Calculated properties

F at the fcc Rh Σ7 (321)[1̄11] symmetric tilt GB, one impurity atom per 0.81 nm² by PBEsol (remark: the same calculation in r2SCAN missed its lab check) → ΔE_seg for the most stable segregation site, bulk Rh substitutional reference (negative = attractive) -1.46 eV